crystal  symmetry  system  method  remark  calculated band gap [eV]  experiment
(010)-oriented Li2TlCl3 surface  Immm  5.1 Å thick film  mBEEF  -  4.96  -
Co2Ru4Ni6Cu3  C2/m  -  DFT-HSE06  -  0.00  -
aragonite CaCO3  Pnma  (001) surface, 15.9 Å film  DFT-HSE06  -  5.53  -
Ba5ZnIn2  -  (010)-oriented film, slab thickness of about 7 Å, indexed in the ordered cell, Ba atoms nearest the surface replaced with La  DFT-r2SCAN  -  0.00  -
Cu2SiO3  Cmc2_1  -  DFT-r2SCAN  doubtful: it relaxed to a cell whose proportions differ from the given one's by over 8%  1.64  -
Na4Lu4SeS7  R3m  -  N12  -  2.37  -
(11-20)-oriented La2NiCuO6 surface  R-3  10.9 Å thick film  DFT-HSE06  -  0.00  -
(11-20)-oriented Hf4GaAsN2 surface  P-6m2  4.9 Å thick film  DFT-r2SCAN  -  0.00  -
(100)-oriented IrCu8 surface  I4/mmm  7.6 Å thick film  DFT-HSE06  -  0.00  -
Sr2ZnSb2  Cmc21  (100) surface, 9.2 Å film  DFT-HSE06  -  1.10  -
scandium sesquitelluride (Sc2Te3)  Immm  (010) surface plane, 8.7 Å thick film  vdW-DF-cx  -  0.71  -
(100)-oriented SrIrSi surface  P4/nmm  6.1 Å thick film  DFT-HSE06  -  0.00  -
YErNi6Si4  P6/mmm  -  DFT-HSE06  not the ground state  0.00  -
(11-20)-oriented CaPdAgZn surface  R3m  4.4 Å thick film  DFT-HSE06  -  0.00  -
Pt2PdTe6  P-31m  -  DFT-HSE06  -  0.00  -
(001)-oriented Ta2MoO6 surface  P4_2/mnm  4.3 Å thick film  DFT-PBEsol  -  0.00  -
dititanium nitride (Ti2N)  P-31m  (10-10) surface plane, 11.8 Å thick film  DFT-HSE06  -  0.00  -
(001)-oriented CrAl2 surface  I4_1/amd  5.8 Å thick film  DFT-HSE06  -  0.00  -
(11-20)-oriented SrAu2Ga2Sn surface  P-3m1  9.0 Å thick film  r2SCAN+SOC  -  0.00  -
ZrPtGa2  Pnma  -  vdW-DF3-opt2  -  0.00  -
(100)-oriented CaZn3Al surface  I4mm  10.4 Å thick film  DFT-PBEsol  -  0.00  -
CoNiSnSb  Pmma  -  DFT-HSE06  -  0.00  -
trichromium dicarbide (Cr3C2)  R-3c  (0001) surface plane, 9.1 Å thick film  DFT-PBEsol  -  0.00  bulk Cr3C2 (Pnma): band gap = 0 eV (metallic, no gap)
sodium yttrium chloride (Na3YCl6)  R-3  -  DD-r2SCANH  -  8.96  -
(110)-oriented TaCu2Al surface  P4mm  9.9 Å thick film  DFT-HSE06  -  0.00  -
roterbärite (CuPdBiSe3)  -  -  TM  -  0.47  -
BaMgAg  Pnma  -  DFT-PBEsol  -  0.00  -
CaAgSb  Pnma  -  HSE12  -  0.53  -
(100)-oriented CaZn3Ge2 surface  C2/m  14.4 Å thick film  DFT-HSE06  -  0.00  -
SrHfIr2Al  I-4m2  (100) surface, 8.5 Å film  DFT-r2SCAN  -  0.00  -
(100)-oriented InGa4P4Sb surface  Imm2  6.0 Å thick film  WC  -  0.52  -
(0001)-oriented RhCu2 surface  P-3m1  12.5 Å thick film  HSE12s  -  0.00  -